First-principles data

Within HSE06 hybrid DFT, vanadium at the Ti position in cubic strontium titanate (remark: this method missed its lab check on levels) is found to have an emission width at 300 K (hole capture at charge 0) of 0.70 eV.